DFT results

At the DFT (r2SCAN) level, the (010) monoclinic Au₃GaSn surface (P2₁/m) (film 8.4 angstroms in thickness) shows an electronic density of states near the Fermi level (within about 0.2 eV) of 0.343 states/eV per atom.
According to optB88-vdW, Cd substituting for In (3-fold site) in In2S (R-3m) (1 in 16) has an electronic density of states near the Fermi level (within about 0.4 eV) of 0.295 states/eV per atom.